[DFT (PBEsol)] Ta (tantalum), (001) thin film, about 10 Å thick, with Au for the outermost Ta: density of states within about 0.2 eV of the Fermi level = 0.938 states/eV per atom
[DFT (PBE)] NbReSi(10-10) surface (space group P-62m), 5.9 Å film: density of states within about 0.2 eV of the Fermi level = 1.017 states/eV per atom
[RPBE] NiAl (nickel monoaluminide), (110) thin film, about 10 Å thick: density of states within about 0.2 eV of the Fermi level = 0.522 states/eV per atom
[MS2] ZnSiP2 (space group P3m1): density of states within about 0.2 eV of the Fermi level = 0.153 states/eV per atom, mean Fermi velocity = 3.324 10⁵ m/s
[DFT-LDA] TiNbC2 (space group R-3m), (10-10) surface, 3.6 Å film: density of states within about 0.2 eV of the Fermi level = 0.385 states/eV per atom
[DFT (PBEsol)] Ni₂Cu₃Al₅(010) surface (space group Cm), 6.0 Å film: density of states within about 0.2 eV of the Fermi level = 0.487 states/eV per atom
[DFT (PBEsol)] Ta₂Si (ditantalum silicide) (space group I4/mcm), (101) surface, 3.9 Å film: density of states within about 0.2 eV of the Fermi level = 0.862 states/eV per atom
[DFT (PBE)] TaN (tantalum nitride) (space group P-62m), (10-10) surface, 12.1 Å film: density of states within about 0.2 eV of the Fermi level = 0.350 states/eV per atom
[DFT (PBE)] TiVGeSi₃(100) surface (space group C2), 4.2 Å film: density of states within about 0.2 eV of the Fermi level = 0.510 states/eV per atom
[PBE+D2] TiZrPTe₂ (space group R3m): density of states within about 0.2 eV of the Fermi level = 0.444 states/eV per atom
[DFT-LDA] ZrSeTe (space group P-3m1), free-standing 2D crystal, 3 layers: density of states within about 0.2 eV of the Fermi level = 0.238 states/eV per atom
[DFT (PBE)] InTiAs₂(11-20) surface (space group P3m1), 8.4 Å film: density of states within about 0.2 eV of the Fermi level = 0.635 states/eV per atom, spin polarisation near the Fermi level = 10.96 %, largest spin moment on one atom = 0.178 μB